HSE06 on r²SCAN geometries run on amorphous In-Ga-Zn oxide (In:Ga:Zn = 2:1:1), O atom (bonded to 4 In; 2.73 Å from the defect) at an O vacancy holding one H (charge -1; as H on metal; the missing O was bonded to 3 In and 1 Zn; nearest metals Zn at 1.8 Å, In at 2.2 Å, In at 2.7 Å, In at 2.8 Å and In at 3.4 Å) (remark: such values missed their lab check; a learned potential made the glass; it may ionize in a larger cell; metals trap two of the electrons, and in HSE06 such forms are almost never as stable as charge +1) finished: C_Q(¹⁷O) = 4.60 MHz
r2SCAN meta-GGA run on amorphous In-Ga-Zn oxide (In:Ga:Zn = 3:1:2), Ga atom (bonded to 4 O at 1.81 to 1.85 Å), defect-free, quenched sample 4 (remark: such values missed their lab check; a learned potential made the glass) finished: C_Q(⁷¹Ga) = 9.6 MHz, asymmetry parameter of the nuclear quadrupole interaction = 0.68
HSE06 hybrid DFT run on wurtzite ZnO doped with 16.7% Sr on the cation sites, cell and ions relaxed to zero stress, single Zn40Sr8O48 SQS cell (remark: not checked against measurements) finished: lattice constant a = 3.367 Å, unit-cell dimension along the c axis = 5.329 Å
HSE06 on r²SCAN geometries run on amorphous InGaZnO4, H atom (neighbours Zn at 1.70 Å (which has 3 O), Zn at 1.73 Å (3 O); nearest O at 2.63 and 2.65 Å) with the most spin in its sphere at interstitial H (charge 0; as H on metal; nearest metals Zn at 1.7 Å, Zn at 1.7 Å, Ga at 3.1 Å, Ga at 3.2 Å and Zn at 3.4 Å) (remark: a learned potential made the glass; the structure isn't a minimum in HSE06; this form is never the stable one in HSE06) finished: ¹H isotropic hyperfine coupling constant = 597 MHz, smallest-magnitude principal value of the ¹H hyperfine tensor = 595 MHz, intermediate-magnitude principal value of the ¹H hyperfine tensor = 597 MHz, principal ¹H hyperfine coupling constant of greatest magnitude = 598 MHz
ωB97X-D3(BJ) run on gaseous FSO3H⁺, doublet, cation of: fluorosulfonic acid finished: Hirshfeld spin population of the OH fragment = 0.03, Hirshfeld spin population on each O atom that bears no H = 0.48
DFT-LDA run on an antiparallel bilayer of Bi2Se3 on InSe sliding from AbbA BaCbA to AbbA CbAcB stacking, sites lettered from the bottom, anions in capitals, strained to a common lattice (remark: not checked against measurements) finished: peak interlayer shear stress (out of AbbA CbAcB stacking) = 598 MPa
r²SCAN with semicore states run on amorphous In-Ga-Zn oxide (In:Ga:Zn = 4:2:3), O atom (bonded to 2 In and 2 Zn at 1.93 to 2.38 Å), defect-free, quenched sample 1 (remark: such values missed their lab check; a learned potential made the glass) finished: C_Q(¹⁷O) = 2.12 MHz
RPBE run on cobalt disilicide [#225], Zn_{Si} (remark: not checked against measurements) finished: defect formation energy relative to the lowest-energy Zn site at the Co-rich limit where a native defect becomes spontaneous = 0.00 eV, defect formation energy relative to the lowest-energy Zn site at the Si-rich limit where a native defect becomes spontaneous = 0.75 eV, relative formation energy of Zn (most stable site = 0) at chemical potentials midway between the two limits = 0.07 eV
PBE0-D3(BJ) run on gas-phase reaction Sb(OiPr)3 → Sb(OH)(OiPr)2 + propene (remark: not checked against measurements) finished: one-step enthalpy of the transition state relative to the reactants at 298 K = 236.1 kJ mol⁻¹, single-step entropy of activation, ΔS‡, at 298 K and 1 bar = 3 J/(mol K)
ωB97X-D3(BJ) run on transition state of the gas-phase silylation Ru(EtCp)(dmpd) + SiH4 → Ru(SiH3)(dmpd) + EtCpH, singlet path; EtCpH: 1-ethylcyclopentadiene, dmpd: 2,4-dimethylpentadienyl finished: bond-forming H···C distance = 1.69 Å, H–C Mayer bond order (forming bond) = 0.31
ωB97M-V with measured sublimation enthalpies and rev-vdW-DF2's formation energy of the solid run on reaction 2 RuCp2(g) + 3 SiH3N(CH3)2(g) → Ru2Si3(s) + 3 CH3NCH2(g) + 10 C2H2(g) + 6 H2(g) (remark: this method missed its lab check) finished: 298 K reaction enthalpy = 20.08 eV
r2SCAN meta-GGA run on CuAl2 [I4/mcm], free-standing 0.5 nm thick (100) film, 5 atomic layers, both faces Al-terminated and cut 1.09 Å above the next Al layer, 300 K, current along [010] (remark: not checked against measurements) finished: width-normalized ballistic conductance = 8.73 G₀/nm, ballistic conductance per unit cross-sectional area = 1.35 ×10¹⁵ S/m², ballistic G/A as a fraction of the bulk value = 1.46, (σ/τ)/(σ/τ)_bulk at equal constant τ = 1.33
DFT (PBEsol) run on titanium trialuminide [#139], O atoms dispersed at random in the lattice interstices, D0₂₂-type, defect-to-lattice-site ratio 12.0:100 finished: density of states at the Fermi level = 0.47 states/(eV atom)
scalar-relativistic Hartree-Fock run on an isolated pair of neutral K and Fe atoms, lowest electronic state found, spin-unrestricted (remark: unlike r2SCAN's) finished: number of unpaired electrons (nα − nβ) at r = 2.4 Å = 5
ωB97M-V/SMD//B3LYP-D4 run on the aqueous oxidation of the Ge-H bond of GeH(GeH3)2-H (a cluster model of germanium) by H2SO5, 3 further explicit waters, etchant at 1 mol/L, its parts already together, one-step oxidation (remark: this method missed its lab check) finished: electronic energy change on forming the reactant complex from the isolated reactants = -20.2 kJ mol⁻¹, ΔEel(separated reactants → product complex) = -428.9 kJ mol⁻¹
LAK + Boltzmann transport run on fcc Cu(100) with one adsorbed Si atom per cell, 102 Å² surface cell (remark: the same calculation in r2SCAN missed its lab check) finished: fraction of drift momentum lost in surface scattering, 1 - p (0 if specular) = 0.532, resistivity size-effect coefficient per surface, Δρ × t, thick-film limit = 6.07 μΩ cm nm, σ_diff per defect = 53.7 Å², Δ(ρd) at 1 defect/nm², relative to the clean surface = 6.13 μΩ cm nm
RPBE//r²SCAN+rVV10 run on hydroxylated m-ZrO2(-111) (4.5 bridging OH/nm²) after adsorption of 0.8 HF/nm², removal of one surface atom as H2O(g), in-plane supercell area: 1.33 nm2 (remark: not checked against measurements; a rebuilt layer, which a real surface needn't reach; an upper bound) finished: ΔE_removal at the most favorable site found, with any ligands drawn from the surface = 0.60 eV
ωB97X-D3(BJ) run on gas-phase protolysis IrCp(CO)2 + HCl → IrCl(CO)2 + CpH finished: Ir-Cl bond length in the first product (bond formed by the reaction) = 2.23 Å, Mayer bond index for the Ir-Cl bond formed in the first product = 0.98, partial atomic charge (Hirshfeld) on Ir in product 1 = 0.11 e, newly formed H–C bond distance in product 2 = 1.11 Å, second-product Mayer bond order for the newly created H–C bond = 0.92
scalar-relativistic ωB97M-V run on single gas-phase pair of neutral As and Re atoms, lowest electronic state found, unrestricted calculation (remark: unlike r2SCAN's) finished: number of unpaired electrons (nα − nβ) at r = 1.4 Å = 2, number of unpaired electrons (nα − nβ) at r = 1.5 Å = 2, number of unpaired electrons (nα − nβ) at r = 1.6 Å = 2, number of unpaired electrons (nα − nβ) at r = 1.8 Å = 2
DFT (PBEsol) run on Si at the Σ3 (111)[1-10] symmetric tilt grain boundary in fcc Al, one solute atom per 0.83 nm² (remark: only its sign in r2SCAN was checked against measurements) finished: Rice-Wang strengthening energy per solute atom (positive = strengthening, negative = embrittling), solute in its most stable site on either fracture surface = -0.04 eV
rev-vdW-DF2//r²SCAN+rVV10 run on OH-terminated amorphous HfO2 (6.7 OH nm⁻²), reaction OH* + EtOH → OEt* + H2O (EtOH = ethanol), 1.19 nm² periodic slab model (remark: r2SCAN+rVV10 missed its lab check on barriers; one patch of a glass that a learned potential made) finished: activation energy from the adsorbed state = 0.54 eV, ETS − E(separated reactants) = -0.51 eV
ωB97M-V//ωB97X-D3(BJ) run on gaseous NiO(OH), name: hydroxooxonickel (remark: not checked against measurements) finished: electron affinity (vertical) = 2.73 eV, adiabatic electron affinity = 2.78 eV, VDE (anion) = 2.88 eV
ωB97M-V//ωB97X-D3(BJ) run on gaseous TiF(NMe2)⁻, anion of: (dimethylamido)fluorotitanium finished: ground-state spin multiplicity (2S + 1) = 2
PBE0-D3(BJ) on r²SCAN+rVV10 geometries run on hydrogenated amorphous carbon (a-C:H) with 36% H (modelled as C96H54), reaction C=C + H2O → C(OH)-CH of one molecule with one C=C bond, at one 1.33 Å bond picked as typical, with the attacked C bonded to 3 C, and the double bond's other C to 3 C at angles of 108° and 125° to the bond (remark: the glass is a bond-switching model) finished: theoretical electronic gap of the cell at k = 0 before the gas molecule enters = 4.30 eV, theoretical Eg(Γ) of the cell in the reactant complex = 4.31 eV, theoretical product-state energy gap of the cell at the Gamma point = 4.26 eV
HSE06 ΔSCF on r²SCAN geometries run on a-InGaZnO (In:Ga:Zn = 2:1:2), O atom (neighbours Ga at 1.85 Å (which has 4 O), Ga at 1.92 Å (5 O), Zn at 1.99 Å (4 O)), melt-quench model no. 3, without defects (remark: not checked against measurements; a learned potential made the glass) finished: XPS chemical shift ΔEb of the O 1s level relative to its mean in the defect-free film = 0.02 eV
r²SCAN + Boltzmann transport with a constant relaxation time run on Chevrel phase LiMo6Se8 [#148], r²SCAN geometry (remark: this method missed its lab check on Hall coefficients for a constant mean free path; the mean Hall coefficient's sign depends on the scattering that is assumed) finished: ordinary Hall coefficient for B ∥ a and ωcτ ≪ 1 at 295 K (RH < 0 for electrons) = -4.63 ×10⁻¹⁰ m³/C, RH (ordinary, B → 0, B ∥ c, T = 295 K, negative if electron-like) = -1.85 ×10⁻¹⁰ m³/C, directionally averaged low-field Hall coefficient R0 at T = 295 K = -3.71 ×10⁻¹⁰ m³/C
RPBE + defect scattering theory run on yttrium monosilicide [#63] (remark: not checked against measurements; this defect holds the excess only below a site fraction of about 3e-10 at 400 °C) finished: Δρ0 per at.% excess Si, Y-vacancy-compensated, dilute limit = 109 uOhm cm
ωB97M-V//r²SCAN+rVV10 run on HfO2(-111) (monoclinic, fluorinated surface, 18.3 F/nm²), reaction Hf* + 4 F* + 2 Zn(C2H5)2(g) → Hf vacancy + HfF2(C2H5)2(g) + 2 ZnF(C2H5)(g) at a top Hf atom (originally bonded to already come out onto the surface, 6.3 Å from its site, and has 6 F), after surface restructuring, in a cell of 1.31 nm² (remark: r2SCAN+rVV10 missed its lab check on which materials etch; the surface has many rebuilt forms, and lower ones may exist; the surface is metastable, as it has a lower form) finished: total reaction energy per atom removed = 5.17 eV
PBE0-D3(BJ) run on gas-phase reaction CH3CH(CH3)NC(CH3)NC(CH3)CH3 → CH3C(CH3)NC(CH3)NH + CH3CHCH2 finished: magnitude of the imaginary vibrational wavenumber at the saddle point = 980 cm^-1, dTS(C-H), breaking bond = 1.761 Å, dTS(C-N), breaking bond = 1.522 Å, nitrogen-hydrogen distance in the activated complex (bond being formed) = 1.126 Å
RPBE on rescaled r²SCAN geometries run on iridium monosilicide [#62], isolated [001] wire in vacuum, 0.42 nm in diameter,, modeled as a periodic Ir3Si3 cell of 6 atoms (remark: partly reconstructed from the ideal cut) finished: theoretical bandgap = 0.21 eV
r²SCAN on HSE06 geometries run on silicon, (Ge_{Si}–Zn_{Si}) defect complex, charge 0, spin 1, about Cs symmetry, nucleus: Si with 4 Si at 2.36 to 2.37 Å, 6.68 Å from the atom with the most spin, mean of 2 alike (remark: the ground state is unsure; the isotropic part lacks core polarization) finished: isotropic part of the ²⁹Si hyperfine tensor = -6.94 MHz, anisotropic HF interaction constant b for ²⁹Si (defined by A∥ = a + 2b) = -2.17 MHz
r²SCAN+rVV10 run on single Mo atom on freestanding 1T-TiS2 monolayer with two S vacancies at nearest sites on opposite faces, adsorption minimum, periodically repeated 46-atom sheet finished: work function of the face carrying the atom = 5.26 eV